Simulation summary

[r2SCAN meta-GGA] rhombohedral Pb2ZrTiO6 [R3m, #160], Rh-on-Pb substitution, on the 3a site with 9 O neighbours at a mean 2.77 Å: Rh–O nearest-neighbour bond length for charge 0 = 2.06 Å, distance of the Rh atom from the lattice site, charge 0 = 1.68 Å, Rh–O nearest-neighbour bond length for charge -1 = 2.08 Å, distance of the Rh atom from the lattice site, charge -1 = 1.57 Å